PBEsol gives MnAl6Si2 (space group P-62m) an elastic stiffness c33 of 129.2 GPa, an elastic stiffness c44 of 64.81 GPa, a polycrystalline Poisson's ratio ν (Hill average) of 0.260, a vL (polycrystal) of 7.401 km s⁻¹, a polycrystalline transverse sound velocity of 4.214 km s⁻¹ and an elastic-constant Debye temperature TD of 563.8 K. r2SCAN gives LuGaF6 (space group R-3) an elastic stiffness c33 of 79.73 GPa, an elastic stiffness c44 of 47.25 GPa, a vL (polycrystal) of 3.299 km s⁻¹, a polycrystalline transverse sound velocity of 2.331 km s⁻¹ and an elastic-constant Debye temperature TD of 310.6 K. HISS gives Mg6AgGa2 (space group P-62m) an elastic stiffness c33 of 64.93 GPa, an elastic stiffness c44 of 21.95 GPa, a polycrystalline Poisson's ratio ν (Hill average) of 0.260, a vL (polycrystal) of 4.920 km s⁻¹, a polycrystalline transverse sound velocity of 2.800 km s⁻¹ and an elastic-constant Debye temperature TD of 341.5 K. rVV10 predicts that HgGeTe (space group P3m1) has an elastic stiffness c33 of 22.91 GPa, an elastic stiffness c44 of 12.44 GPa, a polycrystalline Poisson's ratio ν (Hill average) of 0.304, a vL (polycrystal) of 2.204 km s⁻¹, a polycrystalline transverse sound velocity of 1.171 km s⁻¹ and an elastic-constant Debye temperature TD of 125.0 K. SG4 predicts that Sr2Zr2N5 (space group P4/mmm) has an elastic stiffness c33 of 150.7 GPa, an elastic stiffness c44 of 49.11 GPa, a polycrystalline Poisson's ratio ν (Hill average) of 0.349, a vL (polycrystal) of 5.846 km s⁻¹, a polycrystalline transverse sound velocity of 2.812 km s⁻¹ and an elastic-constant Debye temperature TD of 373.4 K. r2SCAN gives FrCrS2 (space group R-3m) an elastic stiffness c33 of 113.6 GPa, an elastic stiffness c44 of 31.65 GPa, a maximum spin magnetic moment on a single atom of 3.033 Bohr magnetons, a polycrystalline Poisson's ratio ν (Hill average) of 0.236, a vL (polycrystal) of 4.222 km s⁻¹ and a polycrystalline transverse sound velocity of 2.480 km s⁻¹. r2SCAN gives Nb5W4Cr (space group P4/mmm) an elastic stiffness c33 of 375.8 GPa, an elastic stiffness c44 of 38.19 GPa, a polycrystalline Poisson's ratio ν (Hill average) of 0.380, a vL (polycrystal) of 5.006 km s⁻¹, a polycrystalline transverse sound velocity of 2.204 km s⁻¹ and an elastic-constant Debye temperature TD of 291.3 K. r2SCAN+D3(BJ) gives Sn3S5Te (space group P31m) an elastic stiffness c33 of 24.91 GPa, an elastic stiffness c44 of 8.69 GPa and a polycrystalline Poisson's ratio ν (Hill average) of 0.241. LDA gives CsK5Sb2 (space group P3m1) an elastic stiffness c33 of 34.72 GPa, an elastic stiffness c44 of 5.62 GPa, a polycrystalline Poisson's ratio ν (Hill average) of 0.295, a vL (polycrystal) of 3.043 km s⁻¹, a polycrystalline transverse sound velocity of 1.640 km s⁻¹ and an elastic-constant Debye temperature TD of 159.2 K. r2SCAN gives Nb4Ag (space group I4/m) (on the lattice of Mo4Ag) an elastic stiffness c33 of 341.4 GPa, an elastic stiffness c44 of 77.06 GPa, a polycrystalline Poisson's ratio ν (Hill average) of 0.374, a vL (polycrystal) of 5.890 km s⁻¹, a polycrystalline transverse sound velocity of 2.641 km s⁻¹ and an elastic-constant Debye temperature TD of 352.1 K. BEEF-vdW predicts that H2Cd2O3 (space group P-3m1) has an elastic stiffness c33 of 35.58 GPa, an elastic stiffness c44 of 7.39 GPa and a polycrystalline Poisson's ratio ν (Hill average) of 0.303. r2SCAN gives MgCdRh8Zn4Ge2 (space group I4/mmm) an elastic stiffness c33 of 256.8 GPa, an elastic stiffness c44 of 98.73 GPa, a polycrystalline Poisson's ratio ν (Hill average) of 0.302, a vL (polycrystal) of 5.396 km s⁻¹, a polycrystalline transverse sound velocity of 2.872 km s⁻¹ and an elastic-constant Debye temperature TD of 397.6 K. HSE06 gives InGaAl5N7 (space group R3m) an elastic stiffness c33 of 438.1 GPa, an elastic stiffness c44 of 90.17 GPa, a polycrystalline Poisson's ratio ν (Hill average) of 0.265, a Vickers hardness HV from an empirical formula of 16.54 GPa, a vL (polycrystal) of 8.807 km s⁻¹ and a polycrystalline transverse sound velocity of 4.979 km s⁻¹. r2SCAN predicts that K5AuAs2 (space group R-3m) has an elastic stiffness c33 of 54.16 GPa, an elastic stiffness c44 of 4.09 GPa, a polycrystalline Poisson's ratio ν (Hill average) of 0.323, a vL (polycrystal) of 3.032 km s⁻¹, a polycrystalline transverse sound velocity of 1.551 km s⁻¹ and an elastic-constant Debye temperature TD of 163.4 K. r2SCAN+rVV10 gives Sr2CdZnO2S2 (space group P3m1) (on the lattice of Ba2CdZnO2S2) an elastic stiffness c33 of 63.87 GPa, an elastic stiffness c44 of 21.35 GPa, a polycrystalline Poisson's ratio ν (Hill average) of 0.246, a vL (polycrystal) of 4.108 km s⁻¹, a polycrystalline transverse sound velocity of 2.383 km s⁻¹ and an elastic-constant Debye temperature TD of 279.4 K. PBEsol gives MgTa2B6 (space group P6/mmm) an elastic stiffness c33 of 483.4 GPa, an elastic stiffness c44 of 242.1 GPa, a polycrystalline Poisson's ratio ν (Hill average) of 0.151, a vL (polycrystal) of 7.995 km s⁻¹, a polycrystalline transverse sound velocity of 5.125 km s⁻¹ and an elastic-constant Debye temperature TD of 805.6 K.